- Al$_2$Ga$_2$AsSb$_3$ [P3m1, trigonal]: DFT-r2SCAN lattice constant a 4.261 Å, lattice constant c 14.07 Å
- zircon (ZrSiO$_4$), point defect Ag$_{\mathrm{Zr}}$, on 1 of 6 sublattice sites: DFT-HSE06 (remark: doubtful: the moment doesn't fit the electron count, so bands are partly filled on this k-mesh) calculated widest gap near the Fermi level 4.154 eV, calculated gap between filled and empty levels 0.000 eV, net spin moment of the cell 1.5 μB, largest spin moment on one atom 0.216 μB; vs experiment: undoped ZrSiO4 (body-centred tetragonal, I41/amd): band gap 6.5 eV (approximate)
- Cu$_4$Pt$_7$ [P-1, triclinic], neutral point defect Cu$_{\mathrm{Pt}}$ (site 2 of 4), 33-site supercell, μ_Cu at the Cu-rich limit: BEEF-vdW (remark: doubtful: it includes the strain energy of another functional's geometry) formation energy -0.5 eV
- Heusler Ga$_2$IrLi, neutral point defect Ga$_{\mathrm{Ir}}$, supercell size: 32 atoms: DFT-PBEsol density of states within about 0.4 eV of the Fermi level 0.338 states/eV per atom
- Al$_4$Pt$_3$IrCa$_2$ [C222, orthorhombic], point defect Ga$_{\mathrm{Al}}$ (site 1 of 3), on 1 of 12 sublattice sites: DFT-r2SCAN density of states within about 0.4 eV of the Fermi level 0.385 states/eV per atom
- zinc-blende GaN [F-43m], Cu substituting for Ga, 1 in 16: DFT-HSE06 (remark: doubtful: the run may have ended in a false, metastable or unconverged electronic or spin state) calculated widest gap near the Fermi level 2.184 eV, calculated gap between filled and empty levels 0.000 eV, net spin moment of the cell 0.250 μB, largest spin moment on one atom 0.119 μB; vs experiment: undoped GaN (zincblende, F-43m): band gap 3.3 eV (0 K, direct)
- NpSi$_3$ [P4/mmm, tetragonal]: DFT-PBEsol lattice constant a 3.980 Å, lattice constant c 3.922 Å
- Al$_2$ZnAu$_2$La [C2/m, monoclinic], point defect Ni$_{\mathrm{Au}}$, on 1 of 8 sublattice sites: DFT-PBEsol density of states within about 0.4 eV of the Fermi level 0.521 states/eV per atom
- HfZrV2S8 [C2/m], sheet, 2 layers: rVV10 cleavage energy 0.4 J/m2
- Mo4Co3 [Cmmm]: DFT-r2SCAN density of states within about 0.4 eV of the Fermi level 1.017 states/eV per atom
- Zn$_2$Ag$_3$CuSi$_2$S$_8$ [P1, triclinic]: PET-OMat-S+D3(BJ) (machine-learned potential) transverse speed of sound in a polycrystal 2.235 km/s, elastic Debye temperature 277.7 K
- Cd4MgZn3O8 [P1]: MACE-MPA-0 (machine-learned potential) bulk modulus 106 GPa